We ran DFT (r2SCAN) on SnP$_7$ (P2$_1$/c, #14) and found that its stiffness matrix element C$_{44}$ is 17.9 GPa, its stiffness matrix element C$_{55}$ is 18.8 GPa, its stiffness matrix element C$_{66}$ is 15.7 GPa, its stiffness matrix element C$_{15}$ is -0.7 GPa, its stiffness matrix element C$_{25}$ is 1.4 GPa and its stiffness matrix element C$_{35}$ is -0.1 GPa.
We ran r2SCAN+rVV10 on AlPSe$_4$ (P$\bar{4}$2c, #112) and found that its stiffness matrix element C$_{11}$ is 58.5 GPa, its stiffness matrix element C$_{12}$ is 2.4 GPa, its stiffness matrix element C$_{13}$ is 12.4 GPa, its stiffness matrix element C$_{33}$ is 19.3 GPa, its stiffness matrix element C$_{44}$ is 11.8 GPa and its stiffness matrix element C$_{66}$ is 2.6 GPa.
We ran DFT (r2SCAN) on rhombohedral pyrochlore Zn$_2$La$_3$Sb$_3$O$_{14}$ and found that its stiffness matrix element C$_{11}$ is 268 GPa, its stiffness matrix element C$_{12}$ is 103 GPa, its stiffness matrix element C$_{13}$ is 115 GPa, its stiffness matrix element C$_{33}$ is 300 GPa, its stiffness matrix element C$_{44}$ is 79.7 GPa and its stiffness matrix element C$_{14}$ is 3.4 GPa.
When LiZn(SO4)F (Pnma) is calculated with DFT (r2SCAN), the stiffness matrix element C$_{11}$ is 122 GPa, the stiffness matrix element C$_{12}$ is 45.6 GPa, the stiffness matrix element C$_{13}$ is 66.5 GPa, the stiffness matrix element C$_{22}$ is 180 GPa, the stiffness matrix element C$_{23}$ is 82.1 GPa and the stiffness matrix element C$_{33}$ is 87.8 GPa.
When CuCrSe2 (R3m) is calculated with DFT (r2SCAN), the stiffness matrix element C$_{11}$ is 128 GPa, the stiffness matrix element C$_{12}$ is 48.9 GPa, the stiffness matrix element C$_{13}$ is 59.2 GPa, the stiffness matrix element C$_{33}$ is 172 GPa, the stiffness matrix element C$_{44}$ is 31.4 GPa and the stiffness matrix element C$_{14}$ is -6.1 GPa.
When Ca2Co2Rh3B4 (Fmmm) is calculated with DFT (r2SCAN), the stiffness matrix element C$_{11}$ is 331 GPa, the stiffness matrix element C$_{12}$ is 86.8 GPa, the stiffness matrix element C$_{13}$ is 94.4 GPa, the stiffness matrix element C$_{22}$ is 272 GPa, the stiffness matrix element C$_{23}$ is 114 GPa and the stiffness matrix element C$_{33}$ is 358 GPa.
When CoCu$_2$AgF$_8$ (P1, #1) is calculated with r2SCAN+U+rVV10, the stiffness matrix element C$_{44}$ is 32.8 GPa, the stiffness matrix element C$_{55}$ is 35.0 GPa, the stiffness matrix element C$_{66}$ is 27.4 GPa, the stiffness matrix element C$_{14}$ is 2.4 GPa, the stiffness matrix element C$_{15}$ is 28.3 GPa and the stiffness matrix element C$_{16}$ is -1.8 GPa.
We ran DFT (r2SCAN) on TiAl3-type Pt$_3$V and found that its stiffness matrix element C$_{11}$ is 368 GPa, its stiffness matrix element C$_{12}$ is 216 GPa, its stiffness matrix element C$_{13}$ is 196 GPa, its stiffness matrix element C$_{33}$ is 362 GPa, its stiffness matrix element C$_{44}$ is 143 GPa and its stiffness matrix element C$_{66}$ is 174 GPa.
We ran DFT (r2SCAN) on Co$_3$Ca$_2$As$_4$ (P$\bar{4}$m2, #115) and found that its stiffness matrix element C$_{11}$ is 189 GPa, its stiffness matrix element C$_{12}$ is 39.9 GPa, its stiffness matrix element C$_{13}$ is 57.2 GPa, its stiffness matrix element C$_{33}$ is 128 GPa, its stiffness matrix element C$_{44}$ is 57.2 GPa and its stiffness matrix element C$_{66}$ is 51.1 GPa.
We ran DFT (r2SCAN) on Ni$_5$Nb$_3$Sb$_5$ (C2, #5) and found that its stiffness matrix element C$_{44}$ is 71.0 GPa, its stiffness matrix element C$_{55}$ is 58.5 GPa, its stiffness matrix element C$_{66}$ is 67.1 GPa, its stiffness matrix element C$_{15}$ is 8.5 GPa, its stiffness matrix element C$_{25}$ is 2.4 GPa and its stiffness matrix element C$_{35}$ is 0.6 GPa.
We ran DFT (r2SCAN) on BiTeO$_4$ (Cc, #9) and found that its stiffness matrix element C$_{11}$ is 146 GPa, its stiffness matrix element C$_{12}$ is 33.8 GPa, its stiffness matrix element C$_{13}$ is 80.9 GPa, its stiffness matrix element C$_{22}$ is 110 GPa, its stiffness matrix element C$_{23}$ is 64.1 GPa and its stiffness matrix element C$_{33}$ is 140 GPa.
When Er2O2(CN2) (P-3m1) is calculated with DFT (r2SCAN), the stiffness matrix element C$_{11}$ is 206 GPa, the stiffness matrix element C$_{12}$ is 102 GPa, the stiffness matrix element C$_{13}$ is 95.4 GPa, the stiffness matrix element C$_{33}$ is 268 GPa, the stiffness matrix element C$_{44}$ is 9.4 GPa and the stiffness matrix element C$_{14}$ is -3.6 GPa.
We ran DFT (r2SCAN) on Pt$_3$NiW (C2/c, #15) and found that its stiffness matrix element C$_{11}$ is 479 GPa, its stiffness matrix element C$_{12}$ is 214 GPa, its stiffness matrix element C$_{13}$ is 189 GPa, its stiffness matrix element C$_{22}$ is 427 GPa, its stiffness matrix element C$_{23}$ is 174 GPa and its stiffness matrix element C$_{33}$ is 508 GPa.
When Sn$_5$Rb$_6$I$_6$F$_{10}$ (C2/m, #12) is calculated with r2SCAN+rVV10, the stiffness matrix element C$_{46}$ is 0.0 GPa.
When ordered SrMg$_{0.5}$Zn$_{3.5}$ (P$\bar{4}$m2, #115) is calculated with DFT (r2SCAN), the stiffness matrix element C$_{11}$ is 74.0 GPa, the stiffness matrix element C$_{12}$ is 33.2 GPa, the stiffness matrix element C$_{13}$ is 42.3 GPa, the stiffness matrix element C$_{33}$ is 73.6 GPa, the stiffness matrix element C$_{44}$ is 30.9 GPa and the stiffness matrix element C$_{66}$ is 23.0 GPa.
When V$_5$TiC$_6$ (C2/m, #12) is calculated with DFT (r2SCAN), the stiffness matrix element C$_{11}$ is 600 GPa, the stiffness matrix element C$_{12}$ is 159 GPa, the stiffness matrix element C$_{13}$ is 174 GPa, the stiffness matrix element C$_{22}$ is 600 GPa, the stiffness matrix element C$_{23}$ is 176 GPa and the stiffness matrix element C$_{33}$ is 585 GPa.
When ZnNi2AsO6 (P1) is calculated with r2SCAN+U, the stiffness matrix element C$_{11}$ is 334 GPa, the stiffness matrix element C$_{12}$ is 154 GPa, the stiffness matrix element C$_{13}$ is 118 GPa, the stiffness matrix element C$_{22}$ is 321 GPa, the stiffness matrix element C$_{23}$ is 112 GPa and the stiffness matrix element C$_{33}$ is 289 GPa.
We ran DFT (r2SCAN) on Sn$_4$PtRhCa$_2$ (Amm2, #38) and found that its stiffness matrix element C$_{11}$ is 105 GPa, its stiffness matrix element C$_{12}$ is 83.9 GPa, its stiffness matrix element C$_{13}$ is 41.1 GPa, its stiffness matrix element C$_{22}$ is 141 GPa, its stiffness matrix element C$_{23}$ is 42.1 GPa and its stiffness matrix element C$_{33}$ is 102 GPa.
When PdTa$_2$S$_5$ (C2/m, #12) is calculated with DFT (r2SCAN), the stiffness matrix element C$_{46}$ is -0.4 GPa.
When NiCuAg$_2$F$_6$ (P2$_1$/c, #14) is calculated with r2SCAN+U, the stiffness matrix element C$_{11}$ is 118 GPa, the stiffness matrix element C$_{12}$ is 69.6 GPa, the stiffness matrix element C$_{13}$ is 72.2 GPa, the stiffness matrix element C$_{22}$ is 111 GPa, the stiffness matrix element C$_{23}$ is 67.4 GPa and the stiffness matrix element C$_{33}$ is 110 GPa.
When Sc$_4$PN$_2$ (Cmcm, #63) is calculated with DFT (r2SCAN), the stiffness matrix element C$_{11}$ is 287 GPa, the stiffness matrix element C$_{12}$ is 77.9 GPa, the stiffness matrix element C$_{13}$ is 74.0 GPa, the stiffness matrix element C$_{22}$ is 245 GPa, the stiffness matrix element C$_{23}$ is 97.7 GPa and the stiffness matrix element C$_{33}$ is 264 GPa.
We ran DFT (r2SCAN) on In$_4$Pd$_4$Sr$_3$ (Immm, #71) and found that its stiffness matrix element C$_{11}$ is 84.5 GPa, its stiffness matrix element C$_{12}$ is 68.2 GPa, its stiffness matrix element C$_{13}$ is 52.3 GPa, its stiffness matrix element C$_{22}$ is 90.2 GPa, its stiffness matrix element C$_{23}$ is 36.8 GPa and its stiffness matrix element C$_{33}$ is 112 GPa.
We ran DFT (r2SCAN) on ordered ScHf$_{0.25}$Zr$_{0.75}$N$_2$ (R$\bar{3}$m, #166) and found that its stiffness matrix element C$_{11}$ is 474 GPa, its stiffness matrix element C$_{12}$ is 116 GPa, its stiffness matrix element C$_{13}$ is 127 GPa, its stiffness matrix element C$_{33}$ is 457 GPa, its stiffness matrix element C$_{44}$ is 180 GPa and its stiffness matrix element C$_{14}$ is -9.0 GPa.
When AlPd$_5$Se (P4/mmm, #123) is calculated with DFT (r2SCAN), the stiffness matrix element C$_{11}$ is 188 GPa, the stiffness matrix element C$_{12}$ is 129 GPa, the stiffness matrix element C$_{13}$ is 130 GPa, the stiffness matrix element C$_{33}$ is 185 GPa, the stiffness matrix element C$_{44}$ is 62.2 GPa and the stiffness matrix element C$_{66}$ is 56.0 GPa.